Within r²SCAN+rVV10, C2/m Gd3BiO3(20-1) on Fm-3m CaF2(111) is found to have an interface separation energy of 1.08 J/m², a closest atomic contact across the interface of 2.25 Å and a dipole potential step across the interface of 2.76 eV.
Within r²SCAN with HSE06 band edges, Rh on a Ge(001) substrate is found to have a ΦBn of 0.66 eV and a ΦBp of 0.00 eV. Experiment gives Rh on Ge a Schottky barrier for electrons of 0.4 eV (300 K, n-type, highest reported value).
orthorhombic Ag3PS4(010) grown on fluorite CaF2(111) was studied in r²SCAN+rVV10 with HSE06 band edges, where its VBM of Ag3PS4 relative to CaF2 equals 3.96 eV and its CBM of Ag3PS4 relative to CaF2 equals -3.24 eV.
Within r²SCAN+rVV10, a monoclinic Bi2Se3O10(100)/tetragonal PtS(112) stack is found to have an interface separation energy of 0.47 J/m², a closest atomic contact across the interface of 2.09 Å and a dipole potential step across the interface of 0.74 eV.
Within r²SCAN+rVV10, a two-layer ZrNCl slab (remark: this method failed a lab check: normal stiffness) is found to have an out-of-plane interlayer stiffness of 48.8 GPa/nm.
C49-TiSi2 on an AlGaSb2(001) substrate was studied in r²SCAN, where its interfacial energy equals 1.09 J/m².
Within r²SCAN+rVV10 with HSE06 band edges, Ta(110) on SiO2(0001) (quartz structure) is found to have a ΦBn of 2.46 eV.
Within r²SCAN, NiSb2 on an AlGaN2(10-10) substrate is found to have an interfacial energy of 1.90 J/m².
half-Heusler YPtSb(110) grown on tetragonal Pb2ZrTiO6(100) [perovskite (110)] was studied in r²SCAN+rVV10 with HSE06 band edges, where its VBM of YPtSb relative to Pb2ZrTiO6 equals 2.90 eV.
cubic GeTe(100) grown on tetragonal Ba3TiS5(001) was studied in r²SCAN+rVV10 with HSE06 band edges, where its VBM of GeTe relative to Ba3TiS5 equals 1.06 eV and its CBM of GeTe relative to Ba3TiS5 equals -0.87 eV.
Within dielectric-dependent PBE0, the Ta0.8Al0.2O2.3/GaN interface (remark: a learned potential made the glass) is found to have a theoretical Eg (insulator) of 5.668 eV.
Within r²SCAN with HSE06 band edges, ErAs on an AlP(001) substrate (remark: this method failed a lab check: a barrier's change between two contacts on one III–V crystal; this method failed a lab check: a barrier's change between two nitrides or other such compounds on Si or Ge; 4f levels left out) is found to have a ΦBn of 0.49 eV and a ΦBp of 1.77 eV.